DFT results

Q: What does r2SCAN+rVV10 give for NbB(001)/Ba₂ZnO₃(001)?
A: The shortest distance across is 1.91 Å and the interface dipole is 1.53 eV.

Task: estimate the HSE06 + SOC result for an InₓAl₁₋ₓAs (x = 0.0625)/InAs heterostructure, (001) orientation, at the in-plane lattice constant of InP.
Answer: electron barrier from the first layer into the second -0.847 eV, hole barrier from the first layer into the second -0.494 eV, calculated first layer's gap 1.660 eV and calculated second layer's gap 0.319 eV

Task: estimate the r2SCAN meta-GGA result for Cd₃Mo on top of ZrO₂ (remark: a learned potential made the glass; this method failed a lab check: effective work function on HfO₂).
Answer: effective work function 3.887 eV

Task: estimate the r2SCAN+rVV10 with HSE06 band edges result for R-3m Ge4As2Te7(0001) on F-43m BN(110).
Answer: valence offset (film less substrate) 3.31 eV and conduction offset (film less substrate) -2.31 eV

Task: estimate the r2SCAN meta-GGA result for a Ta₂B contact to ZnO(0001).
Answer: interface energy -1.04 J/m²

Q: What does r2SCAN+rVV10 give for Rh(111) on W2C(111) (ζ-Fe2N structure) (remark: this method failed its lab check)?
A: The work of separation is 4.34 J/m², the work of adhesion (at most twice the metal's surface energy) is 4.34 J/m² and the contact angle is 51 degrees.

Q: What does HSE06 hybrid DFT give for the InGaAs₂(100) [zincblende (110)]/ZnSnAs₂(110) heterointerface (remark: not checked against measurements)?
A: The valence offset (film less substrate) is -0.01 eV and the conduction offset (film less substrate) is -0.08 eV.

Task: estimate the r2SCAN with HSE06 band edges result for a Pt contact to CdS(0001̄) (remark: this method failed a lab check: a barrier's change between two contacts on one III–V crystal; this method failed a lab check: a barrier's change between two nitrides or other such compounds on Si or Ge).
Answer: electron barrier 0.81 eV and hole barrier 1.35 eV
Measurements on Pt on CdS find a Schottky barrier for electrons of 1.1 eV (300 K).